First-principles data

Q: What does harmonic transition-state theory on optB88-vdW//rev-vdW-DF2 give for the reaction CO2* → CO* + O* on Mo(321) precovered with 9.0 CO per nm² (1.11 nm² cell) (remark: the same calculation in rev-vdW-DF2 missed its lab check on clean surfaces' barriers; the surface itself rearranges; the layer rearranges into a lower form than its reference; the layer rearranges into a higher form than its reference, and a lower one may exist; the layer has a lower arrangement that the search missed; the barrier may be far too high, as the path may not begin at the reactant's lowest pose; the search may have missed a lower arrangement of the layer)?
A: The log10(k_rev/s⁻¹) at 300 °C, per site at unit coverages is 2.7.

Q: What does harmonic transition-state theory on RPBE//rev-vdW-DF2 give for the reaction Hf(CH3O)(MeCp)2N* + H* → Hf(MeCp)2N* + CH3OH* on Hf/N-terminated HfN(100) (remark: an adsorbate's ring lies on the surface, and has nearly left its metal; a much lower path may exist)?
A: The log10(k_rev/s⁻¹) at 300 °C, per site at unit coverages is 0.9.

Q: What does harmonic transition-state theory on r2SCAN+rVV10//rev-vdW-DF2 give for Si3H8(ads) → SiH3SiH2(ads) + SiH3(ads) on Si-terminated MoSi2(112) (tetragonal phase) precovered with 1.8×10¹⁴ C6H6 per cm² (1.65 nm² cell) (remark: the same calculation in rev-vdW-DF2 missed its lab check on clean surfaces' barriers; an adsorbed state may be short-lived; only an estimate, as no saddle converged)?
A: The log10(k_rev/s⁻¹) at 300 °C, per site at unit coverages is -2.9.

Q: What does harmonic transition-state theory on rev-vdW-DF2 give for SiH2Cl2* → SiHCl2* + H* on Si-terminated IrSi(011) (b < a < c) with 19.1 Ir nm⁻² preadsorbed (1.57 nm² cell) (remark: this method missed its lab check on clean surfaces' barriers; an adsorbed state may be short-lived; the saddle is mainly another motion than the bond's breaking)?
A: The log10(k_rev/s⁻¹) at 300 °C, per site at unit coverages is -5.9.

Task: estimate the harmonic transition-state theory on optB88-vdW//rev-vdW-DF2 result for Al(C2H5)I* → Al(C2H5)* + I* on the Al-terminated D0₂₃ ZrAl3(110) surface (remark: the same calculation in rev-vdW-DF2 missed its lab check on barriers; no saddle was found on the path).
Answer: log10(k_rev/s⁻¹) at 300 °C, per site at unit coverages 12.1

Task: estimate the harmonic transition-state theory on RPBE//rev-vdW-DF2 result for the reaction Al(CH3)3* → Al(CH3)2* + CH3* on Rh(100) (remark: it probably has a faster way to split).
Answer: log10(k_rev/s⁻¹) at 300 °C, per site at unit coverages 9.1 and log10 of the fraction of gas-phase collisions with the surface that lead to reaction at 300 °C -0.2

Task: estimate the harmonic transition-state theory on r2SCAN+rVV10//rev-vdW-DF2 result for SiH2Cl2(ads) → SiHCl2(ads) + H(ads) on Si-terminated NbSi2(10-12), N(CH3)2-precovered at 3.9 nm⁻² (1.53 nm² cell) (remark: the same calculation in rev-vdW-DF2 missed its lab check on clean surfaces' barriers; the surface itself rearranges; the layer rearranges into a higher form than its reference, and a lower one may exist; getting through the layer probably has a higher barrier).
Answer: log10(k_rev/s⁻¹) at 300 °C, per site at unit coverages 10.1 and log10 of the reactive sticking probability at 300 °C, assuming no blocking by the layer -2.0

Task: estimate the harmonic transition-state theory on RPBE//rev-vdW-DF2 result for the reaction H2* → 2 H* on Al-terminated γ-TiAl(110) precovered with 4.4 N(CH3)2 per nm² (1.37 nm² cell) (remark: the saddle is mainly another motion than the bond's breaking).
Answer: log10(k_rev/s⁻¹) at 300 °C, per site at unit coverages -4.6 and log10 of the reactive sticking probability at 300 °C, assuming no blocking by the layer -9.4

Q: What does harmonic transition-state theory on r2SCAN+rVV10//rev-vdW-DF2 give for Cl atom transfer from adsorbed MoOCl3 to the Si-terminated Mo5Si3(110) surface, leaving MoOCl2* (remark: the same calculation in rev-vdW-DF2 missed its lab check on barriers; the barrier may be too low, as DFT didn't follow the whole path)?
A: The log10(k_rev/s⁻¹) at 300 °C, per site at unit coverages is 4.4 and the log10 of the fraction of gas-phase collisions with the surface that lead to reaction at 300 °C is 0.0.

Task: estimate the harmonic transition-state theory on rev-vdW-DF2 result for the reaction Al(CH3CH(CH2)CH3)(EtCp)* → Al(CH3CH(CH2)CH3)* + (EtCp)* on Al-terminated NiAl(100) (remark: this method missed its lab check on barriers; no saddle, as the path falls straight to the products).
Answer: log10(k_rev/s⁻¹) at 300 °C, per site at unit coverages 1.2

Task: estimate the harmonic transition-state theory on r2SCAN+rVV10//rev-vdW-DF2 result for the reaction Si2H6* → 2 SiH3* on Ru/Si-terminated CsCl-type RuSi(110) precovered with 2.1 tmm per nm² (0.97 nm² cell, tmm: trimethylenemethane) (remark: the same calculation in rev-vdW-DF2 missed its lab check on clean surfaces' barriers).
Answer: log10(k_rev/s⁻¹) at 300 °C, per site at unit coverages 0.1 and log10 of the reactive sticking probability at 300 °C, assuming no blocking by the layer 0.0

Q: What does harmonic transition-state theory on RPBE//rev-vdW-DF2 give for the reaction SiH2Cl2* → SiH2Cl* + Cl* on Si-terminated Mo3Si(110) precovered with 8.9 Cl per nm² (1.35 nm² cell) (remark: the layer rearranges into a higher form than its reference, and a lower one may exist; DFT didn't follow the whole path)?
A: The log10(k_rev/s⁻¹) at 300 °C, per site at unit coverages is 5.4 and the log10 of the reactive sticking probability at 300 °C, assuming no blocking by the layer is -43.6.